{"formula": "half-Heusler HfPtGe", "sg": "F-43m", "xc": "LDA", "hole mass (harmonic mean over directions) [m_e]": 0.283}
{"formula": "HgAl2S4", "sg": "I-4, tetragonal", "case": "keeping the HgGa2S4 lattice", "xc": "AM05", "remark": "doubtful", "hole mass (harmonic mean over directions) [m_e]": 1.629}
{"formula": "Y3TaO7", "sg": "Cmcm, orthorhombic", "case": "keeping the Sc3TaO7 lattice", "xc": "PBEsol", "hole mass (harmonic mean over directions) [m_e]": 1.959}
{"formula": "MgCdZn4O6", "sg": "P2/m, monoclinic", "case": "+1.6% (001) biaxial strain", "xc": "mBJ", "remark": "doubtful", "hole mass (harmonic mean over directions) [m_e]": 0.903}